Calculated properties

According to AM05, Y2SeS in R3m has a theoretical band gap of 0.00 eV.

At the DFT-LDA level, Zn$_{2}$SnSe$_{4}$ in I-4, No. 82 (remark: without LO-TO splitting) shows a highest zone-center phonon of 242 cm⁻¹.

At the DFT (PBEsol) level, B3N2As in I-4m2 (+1.5% uniaxial strain along [110]) shows an energy relative to the unstrained cell of 2.406 meV/atom and a uniaxial stress, positive in tension of 6.561 GPa.

According to r2SCAN+SOC, AlTaGe in P4/nmm, No. 129 has a density of states within about 0.2 eV of the Fermi level of 0.384 states/eV per atom.

According to GW (G0W0@r2SCAN), ScCuOS in R-3m, No. 166 has a theoretical smallest direct gap of 2.437 eV.

At the rVV10 level, BiSbSSe$_{2}$ in Cm, No. 8 shows a shear modulus (Hill average) of 21.12 GPa, a Young's modulus (Hill average) of 53.07 GPa, a highest zone-centre vibration of the computed cell of 227.2 cm⁻¹ and a Poisson's ratio (Hill average) of 0.257.

At the TASK level, Nb$_{2}$Pt in I4/mcm, No. 140 (at a pressure of 9 GPa) shows a density of states within about 0.2 eV of the Fermi level of 0.809 states/eV per atom.

At the PET-OMat-S (machine-learned potential) level, RbMg4Sb3 in P4/mmm shows a shear modulus (Hill average) of 10.03 GPa, a Young's modulus (Hill average) of 25.77 GPa, an elastic constant C11 of 54.92 GPa, an elastic constant C12 of 10.27 GPa, an elastic constant C13 of 7.53 GPa and an elastic constant C33 of 28.14 GPa.

At the DFT (PBEsol) level, Cs$_{2}$TlGaSe$_{6}$ in Cm, No. 8 shows a bulk modulus of 16 GPa.

At the HSE06 hybrid DFT level, In4PNSb2 in R3m shows a volume of 27.3 Å³ per atom.

According to DFT (PBEsol), Sr2ScTaO6 in I4/m has a volume of 12.9 Å³ per atom.

According to PET-OMAD-S+D3(BJ) (machine-learned potential), Cu$_{3}$VSSe$_{3}$ in R3m, No. 160 has a formation energy of -0.42 eV per atom.

According to PET-OMAD-S (machine-learned potential), InGa$_{3}$AsSb$_{3}$ in R3m, No. 160 (remark: without LO-TO splitting) has a highest zone-center phonon of 240 cm⁻¹.

At the DFT (PBEsol) level, AgInSiTe$_{4}$ in I-4, No. 82 (remark: without LO-TO splitting) shows a highest zone-center phonon of 349 cm⁻¹.

According to HSE06 hybrid DFT, NaCdPO$_{4}$ in I-4, No. 82 has a theoretical band gap of 4.95 eV.

At the HSE06 hybrid DFT level, Zr$_{3}$Ta$_{6}$BC$_{2}$ in C2/m, No. 12 shows a density of states within about 0.4 eV of the Fermi level of 0.404 states/eV per atom and a highest zone-centre vibration of the computed cell of 756.8 cm⁻¹.